DFT results

At the r2SCAN+rVV10//rev-vdW-DF2 level, the surface reaction CH3CH2OH(ads) + O(ads) → CH3CH2O(ads) + OH(ads) on Ru(0001) (remark: not checked against measurements) shows an energy of reaction with all species adsorbed separately of -0.03 eV.

According to rev-vdW-DF2//r2SCAN+rVV10, the reaction NH3(g) → NH2* + H* (dissociative adsorption; NH2 goes to the Si adatom and H to the Si rest atom) at an adatom and the nearest rest atom (bare Si and bare Si) on clean Si(111)-2×2 with adatoms (1.54 nm² cell) (remark: not checked against measurements) has an energy change on forming the product from the separated reactants of -1.85 eV.

At the ωB97M-V//r2SCAN+rVV10 level, the reaction C3H9Si* + H2O → C3H10OSi + H* at a full inhibitor layer of (dimethylamino)trimethylsilane (bound by SiMe3(NMe2) + H* → SiC3H9* + C2H7N; 2.7 per nm²) on a-MoO3 with 4.1 OH/nm² (Mo native oxide model) (1.46 nm² cell) (remark: r2SCAN+rVV10 missed its lab check on layers' densities and losses; one patch of a glass that a learned potential made) shows an energy of the adsorbed products relative to the separated reactants of -0.20 eV, a reaction energy from the separated reactants to the separated products of 0.54 eV and a by-product desorption energy of 0.73 eV.

At the rev-vdW-DF2 level, the reaction AlBr* → Al* + Br* on Mo(110) (remark: this method puts whole depositions too far uphill) shows an energy of reaction with all species adsorbed separately of -0.55 eV.